DFT results

Ru2RhCoAl4 (P4/mmm) was studied in PBE, where its V/N equals 13.1 Å³/atom. Within LDA, InGa2AlAs4 (Pm) (uniaxial strain ε = +2.4% along [010]) (remark: doubtful: the gap is so narrow that the bands may be inverted) is found to have a hole effective mass mh* harmonically averaged over directions of 0.051 m0. Within PBEsol, CdMnSeTe (Cm) (-1% biaxial strain in the (001) plane) is found to have a longest Te–X distance (X = first-shell neighbor) of 2.785 Å and a lattice strain Δd/d0 of the (001) planes of 1.062 %. Within PBEsol, Li2FeS3 (C2/m) is found to have an avg. NN distance at the S site (6 neighbors) of 2.466 Å. Within r2SCAN, Li2TaNbO6 (R3) is found to have a calculated electronic band gap of 3.95 eV. Within PBEsol, K2CoSe2 (Ibam) (magnetic moments reversed on every other (001) plane) is found to have a V/N of 27.5 Å³/atom. Within LDA, Pb3Hg3Zn2Se8 (Cmm2) is found to have a V/N of 30.0 Å³/atom. AuCu2In3 (P-3m1) was studied in PBE, where its density of states N(E) averaged over approximately EF ± 0.4 eV equals 0.432 states/eV per atom. In4AlP5 (I-4) was studied in SevenNet-0 (machine-learned potential), where its V/N equals 25.2 Å³/atom. Within HSE06@PBE, Cd3Zn2S3Se2 (Cm) is found to have a calculated electronic band gap of 1.89 eV. Sr2TiCrO6 (P4/mmm) was studied in PBEsol, where its V/N equals 11.4 Å³/atom. Rb6MnO4 (P63mc) was studied in PBE+U, where its cell length a equals 9.157 Å and its length of lattice vector c equals 6.991 Å.